DFT results

non-crystalline SiO2 with 4.1 surface OH groups per square nanometer, MoCl5 adsorbed on a full inhibitor layer of butylphosphonic acid (bound by BuPO3H2 + OH* → PC4H10O3* + H2O; 3.4 per nm²), less one molecule per cell,, 1.45 nm² cell by r2SCAN+rVV10 (remark: one patch of a glass that a learned potential made; the slab has a lower form) => minimum interatomic distance between Cl of the adsorbed molecule and H of the substrate surface 2.18 Å, shortest distance from the molecule's Mo to an inhibitor's O 2.05 Å, height of the precursor's Mo relative to the undisturbed layer's topmost non-H atom -3.0 Å, Bader net charge of the adsorbate -0.15 e
non-crystalline Al2O3 with 7.2 surface OH groups per square nanometer, GaCl3 adsorbed on a full inhibitor layer of (dimethylamino)trimethylsilane (bound by SiMe3(NMe2) + H* → SiC3H9* + C2H7N; 2.7 per nm²), 1.11 nm² cell by r2SCAN+rVV10 (remark: one patch of a glass that a learned potential made; the slab has a lower form) => minimum interatomic distance between Cl of the adsorbed molecule and H of the substrate surface 2.24 Å, minimum interatomic distance between Cl of the adsorbed molecule and Al of the substrate surface 2.50 Å, minimum interatomic distance between Ga of the adsorbed molecule and O of the substrate surface 1.92 Å, height of the precursor's Ga relative to the undisturbed layer's topmost non-H atom -1.3 Å, Bader net charge of the adsorbate -0.12 e
amorphous Si3N4 with 4.3 NH2 and 4.3 NH per nm², MoO2Cl2 adsorbed on a full inhibitor layer of pinacolborane (bound by HBpin + H* → BC6H12O2* + H2; 1.7 per nm²), 1.16 nm² cell by r2SCAN+rVV10 (remark: one patch of a glass that a learned potential made; the slab has a lower form) => minimum interatomic distance between Cl of the adsorbed molecule and H of the substrate surface 2.17 Å, minimum interatomic distance between Mo of the adsorbed molecule and N of the substrate surface 2.41 Å, height of the precursor's Mo relative to the undisturbed layer's topmost non-H atom -3.3 Å, Bader net charge of the adsorbate -0.17 e